First-principles data

* the transition state of the gas-phase oxidative addition Ir(C2H4)(acac) + CH4 → IrH(C2H4)(acac)(CH3), singlet path, step 2 of 2; acac: acetylacetonate: ωB97X-D3(BJ) magnitude of ν_imag 556 cm-1, Σq_Hirshfeld (atoms of reactant 1) -0.05 e
* zinc blende Zn₀.₆₇Mg₀.₃₃O doped with La on 4.17% of cation sites, charge-compensated by cation vacancies on 2.08% of cation sites, stress-free, one quasi-random Zn29Mg16La2O48 cell: r2SCAN+rVV10 (remark: not checked against measurements) lattice parameter a 4.571 Å
* protolytic elimination of HCl from Pt(NH₂)Cl(CO)₂ + NH₃ to form Pt(NH₂)₂(CO)₂ in the gas phase: collision-limit rate theory on PBE0-D3(BJ)//ωB97X-D3(BJ) (remark: the same calculation in ωB97M-V missed its lab check on rates; no saddle was found, and the real rate may be far lower) log10 of an upper limit on the rate constant (cm³ molecule⁻¹ s⁻¹) at 100 °C in the high-pressure limit -22.7, log10 of an upper limit on the rate constant (cm³ molecule⁻¹ s⁻¹) at 200 °C in the high-pressure limit -19.9, log10 of an upper limit on the rate constant (cm³ molecule⁻¹ s⁻¹) at 300 °C in the high-pressure limit -18.1, log10 of an upper limit on the rate constant (cm³ molecule⁻¹ s⁻¹) at 400 °C in the high-pressure limit -16.8
* non-crystalline In–Ga–Zn oxide with [In]:[Ga]:[Zn] = 4:1:1, Ga atom (bonded to 4 O; 2.29 Å from the defect) at an O vacancy (charge +2; the missing O was bonded to 2 In, 1 Ga and 1 Zn; nearest metals Zn at 2.2 Å, Ga at 2.3 Å, In at 2.5 Å, In at 2.5 Å and Ga at 3.2 Å): r2SCAN (remark: not checked against measurements; a learned potential made the glass; includes a lasting rearrangement of the glass; without the cell's charged background, about 0.2 eV higher per unit of positive charge; with the core hole its sign may differ) initial-state Ga 1s core-level binding energy shift relative to the Ga average in the defect-free film -0.09 eV, initial-state gallium 1s core-electron binding energy minus that of the same atom without the defect -0.02 eV
* a C vacancy near the interface of Al2O3 on 4H-SiC(0001), 5.9 Å into the 4H-SiC from interface 2, the C face, (000-1), of 4H-SiC against Al2O3, at a site bonded to 4 Si: r2SCAN (remark: one site in one model; the same calculation in HSE06 missed its lab check) thermodynamic charge-state transition energy (+2/+1) measured from the valence band top of 4H-SiC 1.15 eV, thermodynamic charge-state transition energy (+1/0) measured from the valence band top of 4H-SiC 1.39 eV, thermodynamic charge-state transition energy (0/-2) measured from the valence band top of 4H-SiC 2.37 eV
* cubic ZnSe, antimony dopant on a zinc site (SbZn), charge +1, no free-carrier scattering, 1e20 defects/cm³: PBEsol (partly with r2SCAN force constants) + T-matrix and Boltzmann transport (remark: the same calculation in r2SCAN missed its lab check on dopants that give free carriers; the defect's scattering is probably a little low; from a small supercell, whose images affect the defect strongly) mean phonon-defect scattering rate τ⁻¹ at a frequency of 0.5 THz 0.79 ns⁻¹, mean phonon-defect scattering rate τ⁻¹ at a frequency of 1 THz 120 ns⁻¹, mean phonon-defect scattering rate τ⁻¹ at a frequency of 1.5 THz 78 ns⁻¹, mean phonon-defect scattering rate τ⁻¹ at a frequency of 2 THz 52 ns⁻¹, mean phonon-defect scattering rate τ⁻¹ at a frequency of 3 THz 17 ns⁻¹
* Zn/W co-doped tetragonal ZrO₂ (P42/nmc) with 6.25% Zn and 6.25% W on the cation sites, stress-free, one quasi-random Zr28Zn2W2O64 cell: r2SCAN (remark: the same calculation in r2SCAN+rVV10 missed its lab check; the tetragonal cell is distorted, and is tetragonal only on average) average clamped static dielectric constant 50.4, smallest principal static relative permittivity, strain-clamped 20.0, second-largest principal static permittivity at constant strain 62.7, ε_max^S (static, largest principal value) 68.6
* clean (111) surface of platinum, Cl atom (bonded to Mo, and to Pt of the surface; Cl-Mo 2.73 Å, Cl-surface Pt 2.34 Å) of intact adsorbed MoO2Cl2, coverage 0.94 per nm²: r2SCAN+rVV10 (remark: partly dissociated, with a bond stretched by over 18%) z coordinate relative to the highest non-hydrogen atom of the slab without adsorbate 2.4 Å
* non-crystalline In–Ga–Zn oxide with [In]:[Ga]:[Zn] = 2:3:1, O atom (bonded to 3 In and 1 Ga; 2.88 Å from the defect) at interstitial H (charge -1; as a hydroxyl; nearest metals Ga at 2.5 Å, In at 2.6 Å, In at 2.7 Å, In at 3.0 Å and In at 3.2 Å): HSE06 on r2SCAN geometries (remark: such values missed their lab check; a learned potential made the glass; it may ionize in a larger cell; metals trap two of the electrons, and in HSE06 such forms are almost never as stable as charge +1) electric quadrupole coupling constant C_Q of the O-17 nucleus -2.85 MHz
* zinc-blende GaAs (F-43m), N on As's site next to Se on As's site, charge 0, spin 1/2, about Cs symmetry, nucleus: As with 4 Ga at 2.44 to 2.50 Å, 2.5 Å from the atom with the most spin, mean of 2 alike: r2SCAN on HSE06 geometries (remark: this charge is never the stable one; the cell is far too small for this state; rough, as it's sensitive to the k-mesh; the isotropic part lacks core polarization; in a test radical the isotropic part was over 25% off the all-electron value) ⁷⁵As isotropic hyperfine coupling constant a_iso 161 MHz, axial component T of the As-75 hyperfine tensor (A∥ = a_iso + 2T) 6.77 MHz
* elementary step (CH₃)₃CNH₂(ad) → CH₃C(CH₂)(CH₃)NH₂(ad) + H(ad) on acac-modified Rh(111) (ligand density 1.9 nm⁻²), 1.57 nm² cell, acac: acetylacetonate: RPBE//rev-vdW-DF2 (remark: any barrier to entering the layer is left out) saddle-point energy with respect to the gaseous reactant 1.09 eV
* the aqueous cleavage of the Sc-O bond of Sc(OH)2(H2O)-OSc(OH)2(H2O) (a cluster model of Sc2O3) by F⁻, 3 further explicit waters, etchant at 1 mol/L, a path on which the metal first binds the new group: r2SCAN-D4/SMD//B3LYP-D4 (remark: this method missed its lab check; the metal has fewer neighbors than in many solids, so may react far more easily than its film; the metal may hold too few waters; ωB97M-V's barriers on metals are below measured ones; forms with a further bridge, which can be much lower, were left out) Gibbs free energy barrier at 25 °C (largest rise from the reactants or any preceding minimum) 26.4 kJ mol⁻¹, log10 of the per-bond transition state theory rate in s⁻¹ at 25 °C in 1 M etchant 8.2
* the aqueous equilibrium [Ce(H2O)8]³⁺ + C2H6O2 ⇌ [Ce(C2H6O2)(H2O)6]³⁺ + 2 H2O, ligand, in any protonation state: ethylene glycol: LC-ωPBE-D3(BJ)/SMD//B3LYP-D4 with no outer waters (remark: the same calculation in ωB97M-V/SMD missed its lab check; the method's mean absolute error on like measurements is 10.4 log units) base-10 logarithm of the binding constant K at 25 °C 0.6
* dissociation of adsorbed CH₃CH₂I into adsorbed C₂H₅ and I on (CH₃)₃CN-precovered Mo(110) (2.9 (CH₃)₃CN per nm²), 1.75 nm² cell: optB88-vdW//rev-vdW-DF2 (remark: the same calculation in rev-vdW-DF2 missed its lab check on clean surfaces' barriers; the clean surface's cell may differ in width) transition-state energy relative to that on the clean surface, both referenced to the gas phase 0.42 eV
* amorphous InZnO_x (In/Zn = 1/1), O atom (bonded to 4 Zn; 3.47 Å from the defect) at an O vacancy (charge 0; the missing O was bonded to 1 In and 3 Zn; nearest metals In at 1.5 Å, Zn at 1.9 Å, Zn at 2.2 Å, Zn at 2.9 Å and Zn at 3.3 Å): r2SCAN (remark: not checked against measurements; a learned potential made the glass; with the core hole its sign may differ) initial-state O 1s core-level binding energy shift relative to the O average in the defect-free film -0.05 eV, initial-state oxygen 1s core-electron binding energy minus that of the same atom without the defect 0.02 eV
* the reaction SiH2Cl2* → SiH2Cl* + Cl* on Si-terminated TaSi2(10-12) precovered with 15.7 F per nm², 1.53 nm² cell: r2SCAN+rVV10//rev-vdW-DF2 (remark: the same calculation in rev-vdW-DF2 missed its lab check on clean surfaces' barriers; the layer has a lower arrangement that the search missed; the surface itself rearranges; counts from the reactant's rearranged layer; the top may be too high, as its layer is in a higher form than the reactant's; the search may have missed a lower arrangement of the layer; may include a further rebuilding of the surface) saddle-point energy with respect to the gaseous reactant 2.83 eV
* wurtzite AlN (P6₃mc, hexagonal), complex formed by a titanium dopant on an aluminum site and hydrogen in an interstitial position (Ti_{Al}–Hᵢ), net spin 0 μB at charge 0 and 1 μB at charge -1: HSE06 (remark: such values missed their lab check) luminescence band width at 0 K for capture of a hole by the defect with charge -1 0.60 eV
* baddeleyite-type HfO₂, complex formed by a nitrogen dopant on an oxygen site and a tin dopant on a hafnium site (NO–SnHf), charge +2, spin 1/2, on the O site with 3 Hf at a mean 2.08 Å, about C1 symmetry, nucleus: O with 3 Hf at 2.05 to 2.11 Å, 2.71 Å from the atom with the most spin: DD-PBE0 on HSE06 geometries Fermi contact hyperfine coupling a_iso of ¹⁷O -8.54 MHz, ¹⁷O dipolar hyperfine coupling T (A∥ = a_iso + 2T) -4.85 MHz, quadrupolar coupling constant χ of oxygen-17 -0.88 MHz, net spin within the atom's Voronoi cell 0.027 electrons
* pre-reaction complex of the gas-phase protolysis Ga(CH₃)₂(OH) + H₂O → Ga(CH₃)(OH)₂ + CH₄, singlet: ωB97M-V//ωB97X-D3(BJ) (remark: not checked against measurements) H(298 K) − ΣH(free reactants, 298 K) -52.0 kJ mol⁻¹
* parallel-plate capacitor of wurtzite-type Al₀.₆₇Sc₀.₃₃N(0001) with both Pt(111) plates grounded, 8 cation planes thick, ordered alloy with zigzag chains of the rarer cation, fcc Pt strained to fit the film, single domain, with 1/3 O added for each outermost cation at its top interface, polarized toward the top interface: spin-polarized r2SCAN+rVV10 on geometries relaxed without spin (remark: not checked against measurements; an interface reacted; includes any change in the interface's reconstruction) oxidation energy of the stoichiometric interface (relative to O₂ at 0 K, uncorrected) -3.10 eV per O added
* complex of one arsenic vacancy and 2 hydrogen atoms near the interface of Al₂O₃ on the cation-terminated In₀.₅Ga₀.₅As(001) surface, 2.0 Å into the In0.5Ga0.5As from interface 1, the upper cation-terminated (001) face of In0.5Ga0.5As against Al2O3: r2SCAN (remark: one site in one model; includes a wider rearrangement of the stack; not checked against measurements) binding energy (positive if bound) relative to 2 separate atoms of interstitial H 7.3 Å into the In0.5Ga0.5As (Fermi level at the VBM of In0.5Ga0.5As) 1.60 eV, binding energy (positive if bound) relative to 2 separate atoms of interstitial H 7.3 Å into the In0.5Ga0.5As (Fermi level at mid-gap of In0.5Ga0.5As) 1.79 eV, binding energy (positive if bound) relative to 2 separate atoms of interstitial H 7.3 Å into the In0.5Ga0.5As (Fermi level at the CBM of In0.5Ga0.5As) 1.99 eV
* GeH4 adsorbed on bare β-Si3N4(0001), coverage 0.67 per nm², intact: r2SCAN+rVV10 (remark: the surface is metastable, as it has a lower form; at best metastable, as a reacted form is lower in r2SCAN+rVV10) surface preparation energy (distortion to the adsorption geometry) 0.19 eV, E_def(adsorbate) 0.25 eV, interaction energy between the distorted adsorbate and distorted surface -1.43 eV, change in nonlocal dispersion energy on adsorption -0.21 eV, ZPE change on adsorption 0.06 eV, highest adsorbate harmonic frequency 2257 cm-1
* sapphire (Al₂O₃), complex formed by a carbon dopant on an aluminum site and a fluorine dopant on an oxygen site (CAl–FO), charge +1, spin 1/2, about C1 symmetry: PBEsol on HSE06 geometries net spin magnetization summed over all Al sites 0.06 electrons, net spin magnetization summed over all C sites 0.63 electrons, net spin magnetization summed over all F sites 0.00 electrons, net spin magnetization summed over all O sites 0.31 electrons
* Cl transfer to the surface (Al(CH₃)₂Cl* → Al(CH₃)₂* + Cl*) on the Al-terminated RuAl(100) slab with a preadsorbed Ru layer of 22.3 atoms nm⁻², 1.07 nm² cell: rev-vdW-DF2 (remark: the layer has a lower arrangement that the search missed; the program warned about an electronic state; the layer rearranges into a lower form than its reference; the layer is metastable) length of the breaking Al-Cl bond in the transition state 2.90 Å, modulus of the imaginary harmonic frequency of the transition structure on a rigid slab 60 cm-1, Bader charge on the adsorbate in the transition state (net) 0.27 e, ΔZPE‡ (forward) -0.01 eV